First-principles data

formula; symmetry; system; functional; remark; result
orthorhombic Si2CN4; Aea2, orthorhombic; erbium on the carbon site; DFT (r2SCAN); this charge state isn't settled; "distance from the Er atom to its nearest neighbour, N (charge 0) 2.02 Å; displacement of the Er atom from the lattice site (charge 0) 1.72 Å; distance from the Er atom to its nearest neighbour, N (charge -1) 2.00 Å; displacement of the Er atom from the lattice site (charge -1) 1.87 Å; distance from the Er atom to its nearest neighbour, N (charge -2) 2.02 Å; displacement of the Er atom from the lattice site (charge -2) 1.84 Å"
wurtzite AlN with Mg on 8.33% of the cation sites and Hf on 8.33% of the cation sites; -; (0001) film at -3% biaxial strain, one quasi-random Al40Mg4Hf4N48 cell, lowest unconstrained path found for polarization reversal in 48 formula units; HSE06 on r2SCAN+rVV10 geometries; not checked against measurements; switching barrier 89.6 meV per formula unit